First-principles data

amorphous SiO2 with a surface OH density of 4.1 nm⁻², reaction O-H* + SiH3Cl → O-SiH3* + HCl (first ligand exchange), in-plane supercell area of 1.45 nm² by HSE06-D3(BJ)//r²SCAN+rVV10 with a CCSD(T) cluster correction (remark: r2SCAN+rVV10 missed its lab check on barriers; one patch of a glass that a learned potential made) → activation barrier (from the adsorbed state) 1.17 eV, transition-state energy (relative to the separated reactants) 0.55 eV, reverse barrier (from the adsorbed products) 1.18 eV, overall barrier (largest rise from any state to a later one, desorption included) 1.17 eV